DFT results

Q: What does DFT (PBEsol) give for the (10-10) facet of hexagonal Y<sub>3</sub>RhGa<sub>3</sub>Sn<sub>2</sub> (P-62m) (12.4-Å-thick slab)?
A: The DOS within ~0.2 eV of E<sub>F</sub> is 0.517 states/eV per atom.

Q: What does hybrid DFT (HSE06) give for the (001) surface of Ir8Rh2Co (C2/m) (5.8 Å film)?
A: The DOS within ~0.2 eV of E<sub>F</sub> is 0.631 states/eV per atom, the degree of spin polarisation around E<sub>F</sub> is -6.52 % and the largest on-site spin moment is 2.370 Bohr magnetons.

Q: What does hybrid DFT (HSE06) give for the (11-20) surface of CaLaAsSe (R3m) (10.7 Å film)?
A: The calculated E<sub>g</sub> is 1.17 eV.

Task: estimate the DFT (PBEsol) result for the (001) surface of Co3Si (Cmcm) (5.5 Å film).
Answer: net magnetic moment μ 0.81 μB per atom

Task: estimate the WC result for tetragonal HfSiSe<sub>4</sub> (I4<sub>1</sub>/a).
Answer: DOS within ~0.4 eV of E<sub>F</sub> 0.156 states/eV per atom

Task: estimate the DFT (r2SCAN) result for the (110) facet of tetragonal Pd<sub>8</sub>Te (I4/mmm) (11.7-Å-thick slab).
Answer: surface energy per unit area 1.70 J m⁻²

Q: What does hybrid DFT (HSE06) give for Sn<sub>C</sub> (site 1 of 3) in monoclinic Ge<sub>7</sub>Si<sub>4</sub>C<sub>3</sub> (Cm) (on 1 of 9 sublattice sites)?
A: The DOS within ~0.4 eV of E<sub>F</sub> is 0.030 states/eV per atom.

Q: What does DFT (r2SCAN) give for rhombohedral MgHg<sub>3</sub>SeTe<sub>3</sub> (R3m)?
A: The ΔE<sub>f</sub> is -0.41 eV per atom.

Task: estimate the hybrid DFT (HSE06) result for a neutral Mn interstitial in VMn2Se3 (Pm) (24-atom cell).
Answer: calculated largest E<sub>g</sub> near the Fermi energy 0.457 eV, calculated electronic gap between occupied and empty levels 0.457 eV and largest on-site spin moment 4.402 Bohr magnetons

Q: What does DFT-LDA give for V<sub>Ta</sub><sup>×</sup> in cubic Cs<sub>2</sub>TaBr<sub>6</sub> (Fm-3m) (calculated in a cell of 36 atoms)?
A: The DOS within ~0.4 eV of E<sub>F</sub> is 0.514 states/eV per atom.

Task: estimate the DFT (r2SCAN) result for S<sub>O</sub> in beta-CeZnPO (on 1 of 8 sublattice sites) (remark: doubtful: it includes the strain energy of another functional's geometry).
Answer: energy of substitution 3.78 eV

Task: estimate the DFT (r2SCAN) result for rhombohedral AgInSe<sub>2</sub> (R-3m).
Answer: DOS within ~0.4 eV of E<sub>F</sub> 0.281 states/eV per atom

Q: What does DFT (r2SCAN) give for the (11-20) facet of trigonal TlPtAsO<sub>6</sub> (P312) (10.2-Å-thick slab)?
A: The calculated direct band gap is 0.403 eV.

Task: estimate the hybrid DFT (HSE06) result for a (100) surface slab of MoCo<sub>2</sub>Pt (≈7 Å thick, Co → Ir substitution at the outermost Co sites).
Answer: net magnetic moment μ 0.36 μB per atom

Task: estimate the hybrid DFT (HSE06) result for Mg6CoSn2 (P-62m).
Answer: DOS within ~0.4 eV of E<sub>F</sub> 0.289 states/eV per atom

Q: What does r²SCAN+SOC give for V<sub>Sr</sub><sup>×</sup> (site 1 of 7) in tetragonal BaSr<sub>15</sub> (P4/mmm) (32-site supercell, μ_Sr at the Sr-rich limit) (remark: doubtful: it includes the strain energy of another functional's geometry)?
A: The formation energy is 1.17 eV.